Formula & System & Functional & Remark & Result \\
\hline
adlayer of cod on Al/Cu-terminated θ-CuAl2(101) & 1.41 nm² cell, cod: 1,5-cyclooctadiene & optB88-vdW//rev-vdW-DF2 & not checked against measurements & E$_{ads}$ per adsorbate at 0.7 nm⁻² (average, negative = bound) -0.62 eV; E$_{ads}$ per adsorbate at 1.4 nm⁻² (average, negative = bound) -0.71 eV; E$_{ads}$ per adsorbate at 2.1 nm⁻² (average, negative = bound) -0.76 eV; E$_{ads}$ per adsorbate at 2.8 nm⁻² (average, negative = bound) -0.80 eV; E$_{ads}$ per adsorbate at 3.6 nm⁻² (average, negative = bound) -0.56 eV \\
adlayer of tmeda on Al-terminated NiAl(100) & 1.0 nm² cell, tmeda: tetramethylethylenediamine & RPBE//rev-vdW-DF2 & not checked against measurements & E$_{ads}$ per adsorbate at 1.0 nm⁻² (average, negative = bound) -0.17 eV; E$_{ads}$ per adsorbate at 2.0 nm⁻² (average, negative = bound) 0.29 eV; E$_{ads}$ per adsorbate at 3.0 nm⁻² (average, negative = bound) 0.36 eV \\
CO(ads) on Ir(100) & supercell area of 1.19 nm² & rev-vdW-DF2 & the surface itself rearranges; a forced packing, past saturation & E$_{ads}$ per adsorbate at 18.5 nm⁻² (average, negative = bound) -0.71 eV \\